Simulation summary

optB88-vdW//r²SCAN+rVV10 gives the reaction SiH3(NiPr2) → SiH2(NiPr2)* + H* (SiH3(NiPr2) = (diisopropylamino)silane) at a full inhibitor layer of aniline (bound by aniline → C6H6N* + ½ H2; 2.0 per nm²), less one molecule per cell, on clean W(110) (1.48 nm² cell) (remark: not checked against measurements; other bonds change too) a TS energy relative to separated reactants of -3.55 eV and an energy change of reaction from isolated reactants to adsorbed products of -3.88 eV.
r²SCAN+rVV10 predicts that the reaction Hf(NMe2)4 → Hf(NMe2)3* + NMe2* (Hf(NMe2)4 = tetrakis(dimethylamido)hafnium) at a full inhibitor layer of benzaldehyde (bound by benzaldehyde → C7H5O* + ½ H2; 2.5 per nm²) on clean Ru(0001) (1.57 nm² cell) (remark: not checked against measurements; an unconfirmed saddle; the inhibitors move aside, over an unknown barrier) has a TS energy relative to separated reactants of 1.17 eV, an activation barrier from the adsorbed state of 2.11 eV and a shift of the transition-state energy by the inhibitor, inhibited less uninhibited surface, each at its best site of 4.37 eV.
optB88-vdW//rev-vdW-DF2 predicts that the reaction MoO2(acac)2* + O* → MoO2(acac)* + CH3C(O)2CHC(CH3)O* on Mo(110) (acac: acetylacetonate) (remark: the same calculation in rev-vdW-DF2 missed its lab check; the saddle has no imaginary mode on a rigid slab) has an activation barrier from reactants adsorbed at infinite separation of 1.65 eV.
r²SCAN with semicore states predicts that an O atom (bonded to 2 Ga and 1 Zn at 1.84 to 2.02 Å) in a-InGaZnO (In:Ga:Zn = 1:1:2) (defect-free, quenched sample 4) (remark: such values missed their lab check; a learned potential made the glass; the sign means little, as η is near 1) has a ¹⁷O quadrupolar coupling constant C_Q of 4.52 MHz.
LAK on r²SCAN geometries predicts that an O atom (bonded to 2 Ga and 1 Zn at 1.78 to 2.16 Å) in a-InGaZnO (In:Ga:Zn = 1:3:6) (defect-free, quenched sample 2) (remark: such values missed their lab check; a learned potential made the glass; the sign means little, as η is near 1) has a ¹⁷O quadrupolar coupling constant C_Q of 4.41 MHz.
r²SCAN with HSE06 band edges gives Pd on Si's site in GeSi3 [P-4m2] (an ordered alloy, on the 1c site with 4 Si neighbours at a mean 2.36 Å, with the pure elements as reservoirs) (remark: not checked against measurements) a defect formation energy E^f for a mid-gap Fermi level of 1.11 eV and a preferred defect charge q with the electron chemical potential at mid-gap of 0.00 e.
PBEsol gives a single Rh self-adatom on Rh(111) under 1.5% biaxial tension (remark: not checked against measurements; functionals disagree on its spin) an adatom migration barrier for hopping in the most favorable direction of 0.196 eV.
rev-vdW-DF2 on r²SCAN+rVV10 geometries predicts that one Ar atom in amorphous SiO2 of low density (at one cell's bottleneck, in a ring of 9 Si and 9 O atoms, centred 2.78 Å from the nearest atom of the undisturbed glass, closest contact Ar to O 2.93 Å) (remark: not checked against measurements; the glass is a bond-switching model) has a permeation energy barrier ΔE$_{perm}$ (top of the easiest pathway through the glass, with the free gas as zero) of 0.02 eV and a diffusion activation energy E$_{D}$ (maximum along the most favourable pathway through the glass, measured from the most stable site) of 0.23 eV.
HSE06 on r²SCAN geometries gives an O atom (bonded to 1 In and 2 Ga; 2.84 Å from the defect) at an O vacancy holding two H (charge +2; as one H on metal and a hydroxyl; the missing O was bonded to 2 In, 1 Ga and 1 Zn; nearest metals Ga at 1.8 Å, In at 2.2 Å, Zn at 2.5 Å, In at 2.5 Å and In at 3.6 Å) in a-InGaZnO (In:Ga:Zn = 2:3:1) (remark: such values missed their lab check; a learned potential made the glass) a ¹⁷O quadrupolar coupling constant C_Q of 5.84 MHz.
B2GP-PLYP-D3(BJ)//ωB97X-D3(BJ) predicts that the reaction IrFCl3(g) → IrCl3(g) + F(g) (remark: not checked against measurements) has a BDE(0 K) of 3.12 eV.
r²SCAN gives interstitial Zn at the Frank partial of interstitial type in Si [Fd-3m] (Burgers vector 1/3⟨111⟩, line along ⟨110⟩, fault plane (111), core structure: 5/7 ring, with every atom fourfold, one defect per 15.4 Å of line) (remark: not checked against measurements) a Fermi level above the bulk VBM at which the defect in the bulk changes between charge states +2 and +1 of 0.03 eV and a Fermi level above the bulk VBM at which the defect in the bulk changes between charge states +1 and 0 of 0.40 eV.
ωB97M-V//PBE0-D3(BJ) gives the gas-phase reaction SiH3(NsBu2) + H2O → SiH3(OH) + HNsBu2 (remark: not checked against measurements; the barrier from the reactants' complex may be much higher) an enthalpy of activation at 298 K (one step, relative to separated reactants) of 67.4 kJ/mol, an activation Gibbs energy ΔG‡ at 298 K and 1 bar for a single step, with separated reactants as the zero of energy of 120 kJ/mol, an activation Gibbs energy ΔG‡ at 500 K and 1 bar for a single step, with separated reactants as the zero of energy of 154 kJ/mol and an activation Gibbs energy ΔG‡ at 700 K and 1 bar for a single step, with separated reactants as the zero of energy of 189 kJ/mol.
PBE0-D3(BJ)/SMD//B3LYP-D4 gives Si–O bond cleavage in Si(OH)F$_{2}$-OH via acid hydrolysis with H$_{3}$O⁺ in water (3 further explicit waters, etchant at 1 mol/L, associative path) (remark: this method missed its lab check; the change with temperature is unreliable; probably too high, as the hydronium must stay beside the bond) a log10 of the reaction rate per bond in 1/s from the Eyring equation at 80 °C with 1 M etchant of 2.2 and a log10 of the reaction rate per bond in 1/s from the Eyring equation at 160 °C with 1 M etchant of 2.5.
one-shot HSE06 on r²SCAN+rVV10 orbitals and geometries gives a free-standing (201) film of 8 cation layers cut from antipolar orthorhombic (Pbca) Hf0.5Zr0.5O2 (indexed on a 10.0 × 5.2 × 5.1 Å cell, Hf and Zr in alternate planes, bare) (remark: this method missed its lab check; the k-mesh can miss a band edge) an ionization energy from the bulk VBM averaged over both surfaces of 7.25 eV.
r²SCAN-D4//ωB97X-D3(BJ) gives gaseous NiF3 (name: nickel trifluoride) (remark: not checked against measurements) a vertical EA of 3.63 eV, an adiabatic electron affinity of 4.06 eV and an E(neutral) − E(anion) at the anion's equilibrium geometry of 4.52 eV.
CCSD(T)//ωB97X-D3(BJ) predicts that the gas-phase electron-impact dissociative ionization e + ZrH$_{2}$F$_{2}$ → ZrHF$_{2}$⁺ + H + 2e (remark: not checked against measurements) has an E$_{th}$ (thermochemical, 0 K) of 10.87 eV.
In experiments on MoCl5 (C2/m), the formation enthalpy is -527.4 kJ/mol (298 K). optB88-vdW//rev-vdW-DF2 predicts that molybdenum pentachloride [P$\bar{1}$] (remark: not checked against measurements; has imaginary modes; open d shells are described poorly without a U) has a formation enthalpy of -1.07 eV atom⁻¹.
RPBE//rev-vdW-DF2 gives surface decomposition of WOF$_{3}$* to WOF$_{2}$* + F* on the Si termination of tetragonal-phase WSi$_{2}$(112) (remark: no saddle, as the path falls straight to the products; the top lies below the separated reactants or products) a ΔE$_{max}$ of the proposed path vs. adsorbed reactant of -0.11 eV.
LC-ωPBE-D3(BJ)/SMD//B3LYP-D4 gives the aqueous cleavage of the Sc-O bond of Sc(OH)F(H2O)-OSc(OH)2(H2O) (a cluster model of Sc2O3) by HF2⁻ (3 further explicit waters, etchant at 1 mol/L, a path on which the metal first binds the new group) (remark: this method missed its lab check; the change with temperature is unreliable; the metal has fewer neighbors than in many solids, so may react far more easily than its film; the metal may hold too few waters; ωB97M-V's barriers on metals are below measured ones; forms with a further bridge, which can be much lower, were left out) a log10 of the reaction rate per bond in 1/s from the Eyring equation at 80 °C with 1 M etchant of 5.0.
r²SCAN-D4//ωB97X-D3(BJ) predicts that the gas-phase dissociative ionization e⁻ + InHMe2 → InMe2 + H⁺ + 2 e⁻ (remark: not checked against measurements) has an E$_{th}$ (thermochemical, 0 K) of 16.49 eV.
transition-state theory on rev-vdW-DF2//r²SCAN+rVV10 predicts that the reaction O-H* + Ru(EtCp)(dmpd) → O-Ru(EtCp)* + Hdmpd (Ru(EtCp)(dmpd) = (2,4-dimethylpentadienyl)(ethylcyclopentadienyl)ruthenium) on amorphous HfO$_{2}$ surface with an OH density of 6.7 nm⁻² (1.19 nm² cell, gas at 10 Pa) (remark: this method missed its lab check on sticking probabilities; one patch of a glass that a learned potential made) has an Arrhenius activation energy of the reaction from the adsorbed state at 250 °C of 1.25 eV, a decadic logarithm of the rate coefficient in s⁻¹ for reaction out of the adsorbed state at 250 °C of -0.1, a log10(k_−1/s⁻¹) for the reverse step at 250 °C of 7.1 and a lg of the reactive collision probability at the surface at 250 °C of -8.3.
PBEsol ΔSCF on HSE06 geometries gives a Si atom (bonded to 4 Si at 2.35 to 2.51 Å; 4.2 Å from the defect's centre; 6.7 Å into the Si from the interface) at interstitial H (charge -1; 9.1 Å into the Si from the interface) in a stack of Si(001) with an overlayer of SiO$_{2}$ (model 2) (remark: atoms' shifts narrowly missed their lab check; one small model of the interface; the frozen core made Si's shifts 12% too large in test molecules) a BE(Si 2p) − mean BE(Si 2p inside defect-free Si) of -0.69 eV, an initial-state Si 2p CLS vs. the mean line of the defect-free Si interior of -0.61 eV and a screening contribution to the Si 2p binding-energy shift with respect to the average inside the silicon without the defect of -0.08 eV.
PBE0-D3(BJ)/SMD//B3LYP-D4 predicts that the aqueous cleavage of the Si-O bond of Si(CH3)(OH)2-OSiH3 (a cluster model of a low-k organosilicate) by water (helped by NH4⁺) (3 further explicit waters, etchant at 1 mol/L, associative path) (remark: this method missed its lab check) has an overall free-energy barrier ΔG‡ (25 °C, largest climb from the reactants or any earlier minimum) of 104.0 kJ/mol and a log10 of the reaction rate per bond in 1/s from the Eyring equation at 25 °C with 1 M etchant of -5.4.
r²SCAN on r²SCAN+rVV10 geometries gives an O atom (bonded to O and 2 Mg of the surface) of adsorbed atomic O on bare MgO(100) (coverage 0.71 per nm²) a ground-state Bader charge of O of -0.76 e.